DFT results

trigonal Sr3SSe2 (P-3m1, trigonal); LDA; direction-averaged hole mass m_h (harmonic mean) 0.449 mₑ; Voigt–Reuss–Hill shear modulus 32.97 GPa; Young's modulus (Voigt–Reuss–Hill average) 81.87 GPa; c11 94.10 GPa; c12 27.08 GPa
cubic Zn3Te2Cl2 (I2_13, cubic); PBEsol; direction-averaged hole mass m_h (harmonic mean) 1.761 mₑ; Voigt–Reuss–Hill shear modulus 8.14 GPa; Young's modulus (Voigt–Reuss–Hill average) 22.27 GPa; c11 30.64 GPa; c12 26.82 GPa
Ti4Pt3NiGe4 (R3m); r2SCAN; direction-averaged hole mass m_h (harmonic mean) 0.739 mₑ
tetragonal ordered CaSn0.5Ge0.5As2 (I-4, tetragonal); r2SCAN; direction-averaged hole mass m_h (harmonic mean) 0.323 mₑ
YSi2TaO8 (I-4); r²SCAN+rVV10; direction-averaged hole mass m_h (harmonic mean) 1.564 mₑ
monoclinic AgCuY2Se4 (Cm, monoclinic); r²SCAN+D3(BJ)-ATM; direction-averaged hole mass m_h (harmonic mean) 0.521 mₑ
monoclinic ZrNaPO5 (C2/c, monoclinic); LDA (remark: doubtful); direction-averaged hole mass m_h (harmonic mean) 0.871 mₑ
monoclinic Sr3Ba3S2Se4 (Cm, monoclinic); MGGAC; direction-averaged hole mass m_h (harmonic mean) 0.651 mₑ